Calculated properties

compound	case	theory	remark	result
amorphous In-Ga-Zn oxide (In:Ga:Zn = 3:2:1)	O atom (bonded to 2 In and 1 Ga at 1.82 to 2.20 Å), defect-free, quenched sample 5	LAK on r2SCAN geometries	such values missed their lab check; a learned potential made the glass; the sign means little, as η is near 1	¹⁷O QCC (C_Q) 3.92 MHz
gallium zinc oxide (amorphous, 2 Ga per 1 Zn)	O atom (bonded to 2 Ga and 1 Zn; 2.40 Å from the defect) at an O vacancy (charge +2; the missing O was bonded to 2 Ga and 1 Zn; nearest metals Ga at 2.3 Å, Ga at 2.5 Å, Ga at 2.6 Å, Zn at 3.1 Å and Ga at 3.4 Å)	r2SCAN meta-GGA	such values missed their lab check; a learned potential made the glass	¹⁷O QCC (C_Q) 5.33 MHz; quadrupolar asymmetry 0.58
amorphous In-Zn oxide (In:Zn = 1:3)	O atom (bonded to 2 In and 2 Zn; 3.52 Å from the defect) at interstitial H (charge +1; as a hydroxyl; nearest metals Zn at 2.2 Å, Zn at 2.5 Å, In at 2.7 Å, In at 2.8 Å and Zn at 2.8 Å)	HSE06 on r2SCAN geometries	such values missed their lab check; a learned potential made the glass	¹⁷O QCC (C_Q) -4.23 MHz
a-In–Ga–Zn–O with cation ratio In:Ga:Zn = 1:3:2	O atom (bonded to 1 In and 2 Ga; 2.98 Å from the defect) at an O vacancy with one H 3.9 Å away (charge -1; as H on metal; the missing O was bonded to 1 Ga and 3 Zn; the metals nearest to the vacant site are Ga at 1.6 Å, Zn at 1.6 Å, Ga at 2.0 Å, Ga at 3.2 Å and Ga at 3.3 Å)	LAK on r2SCAN geometries	such values missed their lab check; a learned potential made the glass; it may ionize in a larger cell; metals trap two of the electrons, and in HSE06 such forms are almost never as stable as charge +1	¹⁷O QCC (C_Q) 4.75 MHz
gallium zinc oxide (amorphous, 1 Ga per 2 Zn)	O atom (bonded to 2 Ga and 1 Zn; 2.82 Å from the defect) at an O vacancy holding one H (charge +1; as H on metal; the missing O was bonded to 1 Ga and 3 Zn; nearest metals Ga at 1.8 Å, Zn at 2.0 Å, Zn at 2.3 Å, Zn at 3.1 Å and Ga at 3.4 Å)	HSE06 on r2SCAN geometries	such values missed their lab check; a learned potential made the glass; includes a lasting rearrangement of the glass	¹⁷O QCC (C_Q) 4.98 MHz
gallium zinc oxide (amorphous, 1 Ga per 5 Zn)	O atom (bonded to 1 Ga and 2 Zn; 3.23 Å from the defect) at interstitial H (charge -1; as a hydroxyl; nearest metals Zn at 2.5 Å, Zn at 2.6 Å, Zn at 2.7 Å, Zn at 2.8 Å and Zn at 2.9 Å)	LAK on r2SCAN geometries	such values missed their lab check; a learned potential made the glass; metals trap two of the electrons, and in HSE06 such forms are almost never as stable as charge +1; includes a lasting rearrangement of the glass	¹⁷O QCC (C_Q) 3.33 MHz
indium zinc oxide (amorphous, 5 In per 1 Zn)	O atom (bonded to 4 In; 2.84 Å from the defect) at an O vacancy (charge +2; the missing O was bonded to 4 In; nearest metals In at 1.8 Å, In at 2.4 Å, In at 2.9 Å, In at 3.0 Å and Zn at 3.2 Å)	LAK on r2SCAN geometries	such values missed their lab check; a learned potential made the glass	¹⁷O QCC (C_Q) -2.35 MHz
indium zinc oxide (amorphous, 2 In per 1 Zn)	O atom (bonded to 2 In and 2 Zn; 3.91 Å from the defect) at an O vacancy (charge 0; the missing O was bonded to 3 In; nearest metals In at 1.9 Å, In at 2.0 Å, In at 2.5 Å, Zn at 3.0 Å and Zn at 3.1 Å)	r2SCAN meta-GGA	such values missed their lab check; a learned potential made the glass; the sign means little, as η is near 1	¹⁷O QCC (C_Q) 1.87 MHz; quadrupolar asymmetry 0.94
indium zinc oxide (amorphous, 1 In per 2 Zn)	O atom (bonded to 1 In and 3 Zn; 3.08 Å from the defect) at interstitial H (charge -1; as H on metal; nearest metals Zn at 1.8 Å, In at 1.9 Å, In at 2.3 Å, Zn at 2.8 Å and Zn at 3.2 Å)	r2SCAN meta-GGA	such values missed their lab check; a learned potential made the glass; usually not the lowest form at this charge; includes a lasting rearrangement of the glass	¹⁷O QCC (C_Q) -1.62 MHz; quadrupolar asymmetry 0.60
gallium zinc oxide (amorphous, 5 Ga per 1 Zn)	O atom (bonded to 3 Ga; 2.83 Å from the defect) at an O vacancy holding one H (charge -1; as H on metal; the missing O was bonded to 3 Ga; nearest metals Ga at 1.6 Å, Ga at 1.7 Å, Ga at 2.2 Å, Ga at 3.2 Å and Ga at 3.3 Å)	HSE06 on r2SCAN geometries	such values missed their lab check; a learned potential made the glass; metals trap two of the electrons	¹⁷O QCC (C_Q) 6.32 MHz
amorphous In-Ga-Zn oxide (In:Ga:Zn = 1:4:1)	O atom (bonded to 2 Ga and 1 Zn at 1.85 to 1.94 Å), defect-free, quenched sample 8	r2SCAN with semicore states	such values missed their lab check; a learned potential made the glass	¹⁷O QCC (C_Q) 4.61 MHz
a-In–Ga–Zn–O with cation ratio In:Ga:Zn = 2:3:1	O atom (bonded to 2 In, 1 Ga and 1 Zn at 1.87 to 2.24 Å), defect-free, melt-quenched sample 7	r2SCAN with semicore states	such values missed their lab check; a learned potential made the glass	¹⁷O QCC (C_Q) 4.06 MHz
amorphous Ga2O3	O atom (bonded to 3 Ga; 3.61 Å from the defect) (the higher in coupling of 2 such) at interstitial H (charge -1; as a hydroxyl; nearest metals Ga at 2.3 Å, Ga at 2.5 Å, Ga at 2.7 Å, Ga at 2.8 Å and Ga at 3.0 Å)	HSE06 on r2SCAN geometries	such values missed their lab check; a learned potential made the glass; metals trap two of the electrons; includes a lasting rearrangement of the glass	¹⁷O QCC (C_Q) 5.87 MHz
indium gallium oxide (amorphous, 1 In per 2 Ga)	O atom (bonded to 3 In and 1 Ga; 2.69 Å from the defect) at an O vacancy (charge 0; the missing O was bonded to 3 In and 1 Ga; nearest metals Ga at 1.8 Å, In at 2.0 Å, In at 2.0 Å, In at 2.8 Å and In at 3.6 Å)	r2SCAN meta-GGA	such values missed their lab check; a learned potential made the glass	¹⁷O QCC (C_Q) 2.69 MHz; quadrupolar asymmetry 0.19
indium gallium oxide (amorphous, 1 In per 5 Ga)	O atom (bonded to 1 In and 2 Ga; 3.06 Å from the defect) at an O vacancy (charge 0; the missing O was bonded to 3 Ga; nearest metals Ga at 1.4 Å, Ga at 1.8 Å, Ga at 2.2 Å, Ga at 3.4 Å and Ga at 3.4 Å)	LAK on r2SCAN geometries	such values missed their lab check; a learned potential made the glass	¹⁷O QCC (C_Q) 4.86 MHz
a-In–Ga–Zn–O with cation ratio In:Ga:Zn = 10:1:1	O atom (bonded to 3 In; 3.40 Å from the defect) at an O vacancy (charge 0; the missing O was bonded to 4 In; nearest metals In at 1.7 Å, In at 2.0 Å, In at 2.5 Å, In at 2.9 Å and Zn at 3.7 Å)	LAK on r2SCAN geometries	such values missed their lab check; a learned potential made the glass	¹⁷O QCC (C_Q) 3.70 MHz
amorphous Ga-Zn oxide (Ga:Zn = 1:1)	O atom (bonded to 1 Ga and 3 Zn; 3.17 Å from the defect) at an O vacancy (charge +2; the missing O was bonded to 2 Ga and 1 Zn; nearest metals Ga at 2.0 Å, Ga at 2.1 Å, Zn at 2.5 Å, Ga at 3.3 Å and Ga at 3.4 Å)	HSE06 on r2SCAN geometries	such values missed their lab check; a learned potential made the glass	¹⁷O QCC (C_Q) -3.80 MHz
indium gallium oxide (amorphous, 1 In per 1 Ga)	O atom (neighbours Ga at 1.84 Å (which has 4 O), Ga at 1.86 Å (4 O), In at 2.16 Å (5 O); 3.61 Å from the defect) at an O vacancy (charge +2; the missing O was bonded to 1 In and 2 Ga; nearest metals Ga at 1.8 Å, In at 1.9 Å, Ga at 2.9 Å, Ga at 3.2 Å and In at 3.7 Å)	r2SCAN meta-GGA	such values missed their lab check; a learned potential made the glass; the sign means little, as η is near 1	¹⁷O QCC (C_Q) 5.15 MHz; quadrupolar asymmetry 0.88
a-In–Ga–Zn–O with cation ratio In:Ga:Zn = 2:1:2	O atom (bonded to 4 In; 3.75 Å from the defect) at an O vacancy (charge 0; the missing O was bonded to 1 In, 1 Ga and 1 Zn; nearest metals Ga at 1.7 Å, Zn at 1.8 Å, Zn at 2.6 Å, In at 2.9 Å and Ga at 3.7 Å)	HSE06 on r2SCAN geometries	such values missed their lab check; a learned potential made the glass	¹⁷O QCC (C_Q) -3.20 MHz
indium zinc oxide (amorphous, 1 In per 1 Zn)	O atom (bonded to 3 In and 1 Zn; 3.59 Å from the defect) at an O vacancy holding one H (charge -1; as H on metal; the missing O was bonded to 1 In and 2 Zn; nearest metals Zn at 1.7 Å, Zn at 1.9 Å, In at 2.1 Å, Zn at 3.3 Å and Zn at 3.5 Å)	HSE06 on r2SCAN geometries	such values missed their lab check; a learned potential made the glass; it may ionize in a larger cell; metals trap two of the electrons, and in HSE06 such forms are almost never as stable as charge +1	¹⁷O QCC (C_Q) -3.52 MHz
amorphous In2O3	O atom (bonded to 3 In; to 4 In without the defect; 2.60 Å from the defect) at two interstitial H from a split H2 (charge 0; as one H on metal and a hydroxyl; the metals nearest to either H are In at 1.7 Å, In at 2.7 Å, In at 2.8 Å, In at 2.9 Å and In at 3.2 Å)	r2SCAN meta-GGA	such values missed their lab check; a learned potential made the glass; includes a lasting rearrangement of the glass	¹⁷O QCC (C_Q) -3.13 MHz; quadrupolar asymmetry 0.60
indium gallium oxide (amorphous, 3 In per 1 Ga)	O atom (bonded to 3 In; 2.82 Å from the defect) at an O vacancy (charge 0; the missing O was bonded to 4 In; nearest metals In at 1.8 Å, In at 2.0 Å, In at 2.4 Å, In at 2.6 Å and In at 3.3 Å)	r2SCAN meta-GGA	such values missed their lab check; a learned potential made the glass; it may ionize in a larger cell	¹⁷O QCC (C_Q) 5.26 MHz; quadrupolar asymmetry 0.13
a-In–Ga–Zn–O with cation ratio In:Ga:Zn = 4:1:1	O atom (bonded to 3 In and 1 Ga; 3.39 Å from the defect) at interstitial H (charge +1; as a hydroxyl; nearest metals Ga at 2.3 Å, Ga at 2.6 Å, In at 2.7 Å, Zn at 3.2 Å and In at 3.2 Å)	HSE06 on r2SCAN geometries	such values missed their lab check; a learned potential made the glass	¹⁷O QCC (C_Q) -2.21 MHz
indium gallium oxide (amorphous, 2 In per 1 Ga)	O atom (bonded to 3 In; 3.24 Å from the defect) at an O vacancy holding one H (charge -1; as H on metal; the missing O was bonded to 2 In and 1 Ga; nearest metals Ga at 1.9 Å, In at 2.1 Å, In at 2.3 Å, In at 3.2 Å and Ga at 3.3 Å)	r2SCAN meta-GGA	such values missed their lab check; a learned potential made the glass; metals trap two of the electrons, and in HSE06 such forms are almost never as stable as charge +1	¹⁷O QCC (C_Q) 6.48 MHz; quadrupolar asymmetry 0.20